First-principles data

Compound	Symmetry	Functional	Remark	Modulus of rigidity (Hill average) [GPa]	Isotropic Young's modulus in the Voigt–Reuss–Hill (VRH) scheme [GPa]	Maximum zone-centre vibrational frequency of the computational cell [cm-1]
SbNbCS	Imm2	SevenNet-0 (machine-learned potential)	doubtful: it relaxed to a cell whose proportions differ from the given one's by over 8%	25.65	67.06	475.3